DFT results

| Crystal | Symmetry | Case | Theory | Remark | Result |
|---|---|---|---|---|---|
| Hg3 S4 Te4 Zn5 | Pm | - | ωB97X | - | calculated width of the largest electronic gap close to EF 4.524 eV; calculated energy gap between occupied and unoccupied states 4.524 eV |
| Rh2 V1 | Pnma | - | r2SCAN+SOC | doubtful: it includes the strain energy of another functional's geometry | formation enthalpy -0.42 eV per atom |
| Bi2 O6 Zn1 | P-31m | (11-20) surface, 10.9 Å thick | optPBE-vdW | - | ionization energy 7.91 eV |
| Ag1 Sc1 Te2 | P-421m | (101) surface, 15.1 Å thick | BEEF-vdW | doubtful: it includes the strain energy of another functional's geometry | surface formation energy 0.45 J/m2 |
| Bi1 F1 S1 | P3m1 | freestanding sheet, 2-layer-thick film | LDA | doubtful | ionization energy 7.11 eV |
| Au1 Ge1 Hf4 N2 | P-6m2 | Ga-for-Au substitution, 1 in every 4 substituted | r²SCAN | - | cell parameter a 3.243 Å; lattice parameter c 13.60 Å; doped-site bond distance d_avg, averaged over the 12 nearest neighbours 3.078 Å; ΔV_atom/V_atom -0.123 % |
| Ge1 Se2 | P41212 | - | r²SCAN | - | electron effective mass 0.57 m₀ |
| Ca2 Co1 O3 | Immm | - | BEEF-vdW | - | magnetization M 0.17 μB/atom |
| Ga1 Ge2 In1 Te6 | P312 | - | r2SCAN+D3(BJ) | - | formation enthalpy -0.21 eV per atom |
| Ga1 La2 Rh1 | P21/m | (010) surface, 7.8 Å thick | r²SCAN | - | mean NN distance 2.649 Å; z_max − z_min of the slab's atomic positions 5.922 Å; shortest interatomic distance 2.522 Å |
| Cd1 H1 K2 Sb1 | P21/m | (100) surface, 21.2 Å thick | HSE06 | - | ionization energy 2.20 eV |
| Co4 Fe3 Ge2 | P-3m1 | - | PET-OMat-S (machine-learned potential) | - | second-order elastic constant C44 66.19 GPa; ν (Hill average) 0.310; longitudinal sound speed in the polycrystalline material 5.566 km s⁻¹; polycrystalline shear wave velocity 2.922 km s⁻¹; Debye temperature from elastic constants 428.6 K |
| Ti2Si3 | P63/mmc | Zr substituting for Ti, 1 in 16 | AM05 | - | DOS near EF (about ±0.4 eV) 0.558 states/eV per atom |
| Fe8Al2Si | C2/m | - | N12 | doubtful: it includes the strain energy of another functional's geometry | formation enthalpy -0.32 eV per atom |
| Cu1 Ge2 Hf2 | C2/m | (001) surface, 8.6 Å thick | PBEsol | - | DOS near EF (about ±0.2 eV) 0.810 states/eV per atom |
| Mn3Ge | P63/mmc | Ag substituting for Ge, 25% Ag | r²SCAN | - | DOS near EF (about ±0.4 eV) 0.720 states/eV per atom; spin polarisation in the vicinity of the Fermi level -47.89 %; M_tot per cell 45.67 μ_B; largest on-site spin moment 3.936 μ_B |